Compound, Method, Breakdown voltage (BV) [V], Common logarithm of the tunnelling current at the onset of breakdown [A/cm²], E_th for electron-initiated impact ionization [eV], Drift velocity of electrons at breakdown [10⁷ cm/s]
"Al3InAs4 (thickness 0.5 um, dopant conc. 1E+15 cm-3)", VASP (PBE), 23.0, -9.59, 2.66, 0.583